Calculated properties

Formula	System	Functional	Remark	Result
amorphous Al₂O₃ surface with an OH density of 7.2 nm⁻²	reaction OH* + PhPO3H2 → C6H6O3P* + H2O (PhPO3H2 = phenylphosphonic acid), 1.11 nm² cell, gas at 10 Pa	transition-state theory on HSE06-D3(BJ)//r2SCAN+rVV10	r2SCAN+rVV10 missed its lab check on sticking probabilities; one patch of a glass that a learned potential made; the slab has a lower form; with estimated vibrations	log10 of the rate constant of the reverse reaction in s⁻¹ at 250 °C 9.6; log10 of the reaction probability per impingement at T = 250 °C 0.0
loss of one O atom from adsorbed HCHO to the surface, forming CH₂* and O*, on Al-terminated Al₃Ti(110)	-	harmonic transition-state theory on rev-vdW-DF2	this method missed its lab check on barriers	log10(k1/s⁻¹), forward step, T = 200 °C 9.6; log10(k1/s⁻¹), forward step, T = 300 °C 10.3; log10(k1/s⁻¹), forward step, T = 400 °C 10.7; log10 kb (s⁻¹ per site, unit coverages) at 300 °C -6.2; common logarithm of the reaction probability per molecule striking the surface from the gas at 300 °C 0.0
bare Mo(110)	reaction MeSH → SMe* + H* (by S-H scission; MeSH = methanethiol), 1.12 nm² cell, gas at 10 Pa	transition-state theory on r2SCAN+rVV10	this method missed its lab check on sticking probabilities; with estimated vibrations	log10 of the pre-exponential factor for the reaction from the adsorbed state in s⁻¹ at 250 °C 13.8; log10 of the rate constant from the adsorbed state in s⁻¹ at 250 °C 12.0
the reaction SiF* → F* + Si* on Ir(211)	-	harmonic transition-state theory on RPBE//rev-vdW-DF2	-	log10(k1/s⁻¹), forward step, T = 200 °C -7.4; log10(k1/s⁻¹), forward step, T = 300 °C -3.9; log10(k1/s⁻¹), forward step, T = 400 °C -1.3; log10 kb (s⁻¹ per site, unit coverages) at 300 °C 7.0
β-carborundum	argon interstitial defect (Arᵢ)	hybrid DFT (HSE06)	the carriers may be the host's own; a lower state may be missing; this method missed its lab check	max. stable charge state q 2 e; lowest stable defect charge state 0.00 e
gas-phase reaction AlH2(CH2CHCH2) → AlH2 + CH2CHCH2	-	optB88-vdW//PBE0-D3(BJ)	not checked against measurements	heat of reaction, ΔH, at 298 K 271.7 kJ mol⁻¹
AlN(10-10) with one NH₂ on each surface Al atom and one H on each surface N atom	surface N atom (bonded to H and 3 Al; donating an H bond to N; 1.8 Å below the surface's top heavy atom; one of 6 alike)	HSE06 ΔSCF on r2SCAN+rVV10 geometries	its lab check passed, but had no case like this	N 1s core-electron binding energy (CEBE) relative to vacuum after calibration to a single measured line 401.90 eV; binding energy offset of the nitrogen 1s photoemission peak from the substrate's own peak 0.96 eV
the gas-phase reaction CaCp2 → CaCp + Cp	-	a collision-limit estimate on ωB97M-V//PBE0-D3(BJ)	not checked against measurements	upper-bound log10 k(p→∞) at 200 °C, with k in s⁻¹ -24.8; upper-bound log10 k(p→∞) at 300 °C, with k in s⁻¹ -17.1; upper-bound log10 k(p→∞) at 400 °C, with k in s⁻¹ -11.6
deprotonation of aqueous [Co(NH₃)(H₂O)₅]³⁺ to give [Co(NH₃)(OH)(H₂O)₄]²⁺ and H⁺	-	PBE0-D3(BJ)/SMD//B3LYP-D4 with 12 explicit outer waters	the same calculation in ωB97M-V/SMD missed its lab check; the method's mean absolute error on like measurements is 2.2 log units	pKa (25 °C) 2.3
low-density non-crystalline InGaZnO₄ (mass density 5.24 g/cm³)	Zn atom (neighbours O at 1.88, 1.89 and 1.91 Å; nearest metal Ga at 3.02 Å; 2.06 Å from the defect) at an O vacancy (charge +1; the missing O was bonded to 2 Ga and 1 Zn; nearest metals Ga at 1.8 Å, Zn at 2.1 Å, Ga at 2.5 Å, In at 3.4 Å and In at 3.7 Å)	DFT (r2SCAN)	not checked against measurements; a learned potential made the glass; the isotropic part lacks core polarization; this form is never the stable one in HSE06	isotropic ⁶⁷Zn hyperfine coupling constant 3.1 MHz; ⁶⁷Zn hyperfine coupling Axx (smallest-magnitude principal value) 0.2 MHz; intermediate-magnitude principal component of the zinc-67 hyperfine interaction -1.4 MHz; largest-magnitude principal component of the zinc-67 hyperfine interaction 10.4 MHz
decomposition CH₂CO* → CH₂C* + O* over Si-terminated IrSi(011), indexed with b < a < c	-	RPBE//rev-vdW-DF2	not checked against measurements	reaction energy at infinite separation of the adsorbed species 0.81 eV
Ni at the coincidence-site-lattice interface Cu(111)/bcc Ta(110)	substituting on the most open Cu site, one solute atom per 0.78 nm², matched at 14:10 surface cells, rotated by 10.2°, Ta strained by 3.1% and -2.7%	DFT (r2SCAN)	not checked against measurements; an idealized interface, with no sites tried inside the Ta	segregation energy relative to a substitutional site in bulk Cu (negative = favorable segregation) -0.29 eV